Computed values

At the rev-vdW-DF2 level, CH₃CH₂OH* → CH₂CH₂OH* + H* on Mo(110) already carrying 10.7 × 10¹⁴ O adatoms/cm² (A = 1.12 nm²) (remark: this method missed its lab check on clean surfaces' barriers; the layer has a lower arrangement that the search missed; the layer rearranges into a higher form than its reference, and a lower one may exist; any barrier to entering the layer is left out) shows an energy of the transition state relative to the gas-phase reactant of -0.16 eV.
At the rev-vdW-DF2 level, the reaction SiHCl3* → SiHCl2* + Cl* on Si-terminated tetragonal WSi2(112) precovered with 9.6 CO per nm² (1.24 nm² cell) (remark: this method missed its lab check on clean surfaces' barriers; the layer has a lower arrangement that the search missed; the surface itself rearranges; counts from the reactant's rearranged layer; the top may be too high, as its layer is in a higher form than the reactant's; the search may have missed a lower arrangement of the layer; may include a further rebuilding of the surface; the layer is metastable) shows an energy of the transition state relative to the gas-phase reactant of 0.78 eV.
According to optB88-vdW//rev-vdW-DF2, the reaction Rh(CH2CHCHCH2)(Cp)* → Rh(Cp)* + CH2CHCHCH2* on Rh(111) precovered with 1.9 (Cp) per nm² (A = 1.57 nm²) (remark: the same calculation in rev-vdW-DF2 missed its lab check on clean surfaces' barriers; the barrier may be too high, as the path starts above the reactants' lowest state; DFT didn't follow the whole path) has an energy of the transition state relative to the gas-phase reactant of -0.35 eV.
At the RPBE//rev-vdW-DF2 level, the reaction CoCp(CO)2* → CoCp(CO)* + CO* on Si-terminated CoSi2(111) precovered with 2.7 N(CH3)2 per nm² (1.49 nm² cell) shows an energy of the transition state relative to the gas-phase reactant of 1.03 eV and an energy of the transition state less that on the clean surface, both relative to the gas of -0.07 eV.
According to rev-vdW-DF2, the reaction Ti(CH3CH(CH3)O)4* → Ti(CH3CH(CH3)O)3(CH3C(CH3)O)* + H* on Si-terminated C54-TiSi2(111) precovered with 7.7 CH3 per nm² (1.82 nm² cell) (remark: this method missed its lab check on clean surfaces' barriers; the surface itself rearranges; a lower path may have been missed) has an energy of the transition state relative to the gas-phase reactant of 1.31 eV.
At the optB88-vdW//rev-vdW-DF2 level, the surface reaction MoO₂Cl₂* → MoO₂Cl* + Cl* on silicon-terminated Mo₃Si(110) precovered with 7.4 CH₃/nm² (A = 1.35 nm²) (remark: the same calculation in rev-vdW-DF2 missed its lab check on clean surfaces' barriers; the layer has a lower arrangement that the search missed; the saddle has no imaginary mode on a rigid slab; the surface itself rearranges; the layer rearranges into a higher form than its reference, and a lower one may exist) shows an energy of the transition state relative to the gas-phase reactant of -0.53 eV and an energy of the transition state less that on the clean surface, both relative to the gas of 2.11 eV.
According to r2SCAN+rVV10//rev-vdW-DF2, the reaction Cu(P(CH3)3)(acac)* → Cu(CH3C(O)CHC(CH2)O)(P(CH3)3)* + H* on Al-terminated θ-CuAl2(001) precovered with 2.7 CH3CH(CH2)CH3 per nm² (1.83 nm² cell, acac: acetylacetonate) (remark: the same calculation in rev-vdW-DF2 missed its lab check on clean surfaces' barriers; the surface itself rearranges; the layer rearranges into a higher form than its reference, and a lower one may exist; the search may have missed a lower arrangement of the layer) has an energy of the transition state relative to the gas-phase reactant of -2.34 eV and an energy of the transition state less that on the clean surface, both relative to the gas of -0.18 eV.
According to RPBE//rev-vdW-DF2, the dissociation of adsorbed N₂H₄ into adsorbed NH₂NH and H on NH-precovered Ir(211) (9.1 NH per nm²) (A = 1.09 nm²) (remark: the layer rearranges into a higher form than its reference, and a lower one may exist; any barrier to entering the layer is left out) has an energy of the transition state relative to the gas-phase reactant of 1.03 eV.
According to RPBE//rev-vdW-DF2, the reaction Al(CH3)2Cl* → Al(CH3)Cl* + CH3* on Al-terminated RuAl(100) precovered with 2.5 Me-amd per nm² (1.61 nm² cell, Me-amd: N,N'-dimethylacetamidinate) (remark: the layer rearranges into a higher form than its reference, and a lower one may exist; any barrier to entering the layer is left out) has an energy of the transition state relative to the gas-phase reactant of 1.41 eV.
According to r2SCAN+rVV10//rev-vdW-DF2, HCOOH* → COOH* + H* on Ru(0001) already carrying 5.9 × 10¹⁴ O adatoms/cm² (A = 1.02 nm²) (remark: the same calculation in rev-vdW-DF2 missed its lab check on clean surfaces' barriers; the barrier may be too high, as the path starts above the reactants' lowest state; any barrier to entering the layer is left out) has an energy of the transition state relative to the gas-phase reactant of -0.43 eV.
At the rev-vdW-DF2 level, the reaction SiHCl3* → SiHCl2* + Cl* on Ni/Si-terminated NiSi(111) precovered with 0.6 iPr-dad per nm² (1.54 nm² cell, iPr-dad: 1,4-diisopropyl-1,4-diazabutadiene) (remark: this method missed its lab check on clean surfaces' barriers; the path may rise further; any barrier to entering the layer is left out; only an estimate, as no saddle converged) shows an energy of the transition state relative to the gas-phase reactant of -0.23 eV.
At the RPBE//rev-vdW-DF2 level, the reaction SiH3CH3* → CH3* + SiH3* on Si-terminated tetragonal MoSi2(112) precovered with 4.0 PF3 per nm² (1.24 nm² cell) (remark: the layer has a lower arrangement that the search missed; counts from the reactant's rearranged layer; the top may be too high, as its layer is in a higher form than the reactant's; the search may have missed a lower arrangement of the layer; only an estimate, as no saddle converged) shows an energy of the transition state relative to the gas-phase reactant of 2.00 eV.
According to rev-vdW-DF2, the reaction AlH(CH₃)₂* → AlH(CH₃)* + CH₃* on Al/Ni-terminated NiAl(110) precovered with 2.4 (Cp) per nm² (A = 1.64 nm²) (remark: this method missed its lab check on clean surfaces' barriers; the search may have missed a lower arrangement of the layer; any barrier to entering the layer is left out) has an energy of the transition state relative to the gas-phase reactant of -1.11 eV.
According to r2SCAN+rVV10//rev-vdW-DF2, the reaction SiHCl3* → SiHCl2* + Cl* on Si-terminated NbSi2(10-12) precovered with 3.9 CH3O per nm² (1.53 nm² cell) (remark: the same calculation in rev-vdW-DF2 missed its lab check on clean surfaces' barriers; the path may rise further; only an estimate, as no saddle converged) has an energy of the transition state relative to the gas-phase reactant of -0.07 eV.
According to rev-vdW-DF2, SiBr₃CH₃* → SiBr₃* + CH₃* on the Sc/Si-terminated ScSi(010) surface (lattice parameters c < a < b) (remark: this method missed its lab check; it probably has a faster way to split; only an estimate, as no saddle converged; a reactant or product has no intact minimum) has an energy of the transition state relative to the gas-phase reactant of -1.48 eV.
According to RPBE//rev-vdW-DF2, the surface reaction SiBrI₃* → SiI₃* + Br* over ZrSi₂(021), Si-terminated, axes c < a < b (remark: the surface itself rearranges; only an estimate, as no saddle converged) has an energy of the transition state relative to the gas-phase reactant of 1.04 eV.